Computed values

1. m-hafnium dioxide, nearest-neighbor C_O–Sc_Hf pair, charge 0, at a 3-fold site of O, C1 symmetry, local vibrational mode: the only one, mainly a stretch of O-C: RPBE at r2SCAN's lattice (remark: its lab check passed, but had no case like this) harmonic vibrational wavenumber 1044 1/cm
2. OH-terminated α-cristobalite SiO2(101) with 4.9 single Si-OH groups per nm², band of the Si-O stretch of OH bonded to Si (mixed with the bend of OH bonded to Si; motion of the slab's own bonds; the lower in wavenumber of 2 such; 2 modes per cell) at the reacting site after the step O-H* + HfCp2Me2 → O-Hf(C5H5)2Me* + CH4, slab model with a cell area of 1.6 nm²: r2SCAN+rVV10 (remark: such values missed their lab check in r2SCAN+rVV10; the product may have lower forms) intensity-weighted band center in the harmonic approximation 898 1/cm, harmonic frequency with H replaced by D 852 1/cm
3. a-InGaZnO4 terminated by OH at an areal density of 6.9 nm⁻², band of the symmetric Ga-C stretch of CH3 bonded to Ga (one mode per cell) at the reacting site before the step O-GaMe2* + H2O → O-GaMe(OH)* + CH4 (earlier: GaMe3 binds at O-H and loses Me as CH4), slab model with a cell area of 1.2 nm²: r2SCAN+rVV10 (remark: such values missed their lab check in r2SCAN+rVV10; one small patch, and a learned potential made the glass) ω_harm 536 1/cm, harmonic frequency with H replaced by D 485 1/cm
4. Si(110) with adsorbed H covering the rest of the surface, band of the bend of SiH bonded to three Si (the higher in wavenumber of 2 such; 2 modes per cell) at the reacting site after the step Ge2H6(g) → GeH3* + GeH3* (at two bonded surface atoms (bare Ge and bare Ge)), slab model with a cell area of 1.3 nm²: r2SCAN+rVV10 (remark: the product may have lower forms) intensity-weighted band center in the harmonic approximation 653 1/cm, harmonic frequency with H replaced by D 480 1/cm
5. clean Mo(110), band of the symmetric stretch of H bonded to Mo and Si (mixed with the antisymmetric stretch of H bonded to Mo and Si; one mode per cell) at the reacting site before the step SiH2* → SiH* + H* (earlier: SiH4 dissociates at its bond to H, then the fragment gives H to the face), slab model with a cell area of 1.1 nm²: rev-vdW-DF2 (remark: such values missed their lab check in r2SCAN+rVV10) ω_harm 1518 1/cm
6. gallium(III) arsenide (GaAs), nearest-neighbor V_As–H_i pair, charge 0, Cs symmetry, local vibrational mode: the 2nd highest of 3, a bend or wag of H across its bond to Ga: r2SCAN meta-GGA (remark: the cell may be too small; less sure, as it changed much with one k-point) harmonic vibrational wavenumber 532 1/cm, harmonic frequency with the defect's H replaced by D 383 1/cm
7. gallium(III) nitride (GaN), nearest-neighbor S_N–V_N pair, charge 0, Cs symmetry, local vibrational mode: the highest of 3, mainly a stretch of Ga-S, in a phonon gap: r2SCAN meta-GGA (remark: its lab check passed, but had no case like this; the structure may be metastable in r2SCAN) harmonic vibrational wavenumber 384 1/cm, harmonic frequency with ³⁴S substituted for the defect's ³²S 375 1/cm
8. β-Si3N4(0001) with 6.0 NH2/nm² and 6.0 NH/nm², gain peak (mostly the N-H stretch of weakly hydrogen-bonded NH2 bonded to Hf and Si; the lower in wavenumber of 2 such) in the infrared difference spectrum (after less before, reacting groups only, field normal to the surface, 20 cm-1 line width) of the step N-H* + HfI4 → N-HfI3* + HI, slab model with a cell area of 1.5 nm²: r2SCAN+rVV10 (remark: such values missed their lab check in r2SCAN+rVV10; the product may have lower forms) ω_harm 3275 1/cm
9. bare h-La2O3(0001), band of the antisymmetric La-O stretch of O bonded to three La and Mo (mixed with the La-O stretch of O bonded to La and Mo; 2 modes per cell) at the reacting site after the step MoO2Cl2 → MoO2Cl* + Cl*, slab model with a cell area of 1.2 nm²: GGA-PBEsol (remark: such values missed their lab check in r2SCAN+rVV10; the product may have lower forms; less sure, as it couples to atoms that were held) intensity-weighted band center in the harmonic approximation 483 1/cm
10. 4H-silicon carbide, nearest-neighbor Ti_Si–C_i pair, 4H polytype, charge -1, Cs symmetry, local vibrational mode: the highest of 3, an asymmetric C-C-Si stretch: PBEsol at r2SCAN's lattice harmonic vibrational wavenumber 1445 1/cm
11. Ru(0001)-(2×2)-O (hcp hollow, 1/4 ML), band of the C-C stretch of CH bonded to two C and Ru (the 3rd highest in wavenumber of 3 such; 3 modes per cell) at the reacting site after the step RuCp2 → C10H9Ru* + H* (RuCp2 dissociates at a C-H bond of a ring), slab model with a cell area of 1.0 nm²: r2SCAN+rVV10 (remark: such values missed their lab check in r2SCAN+rVV10; the product may have lower forms) intensity-weighted band center in the harmonic approximation 1112 1/cm, harmonic frequency with H replaced by D 1056 1/cm
12. AlN(10-10), with one NH2 on each top Al and one H on each top N, band of the N-H stretch of NH bonded to three Al (one mode per cell) at the reacting site before the step N-H* + N-Hf(NH2)3* → (N)2Hf(NH2)2* + NH3 (earlier: HfCl4 binds at N-H and loses Cl as HCl, then NH3 replaces the grafted group's Cl with NH2, releasing HCl (three times)), 0.9 nm² cell: r2SCAN+rVV10 ω_harm 3407 1/cm, band position with Morse anharmonic correction 3247 1/cm, harmonic frequency with H replaced by D 2487 1/cm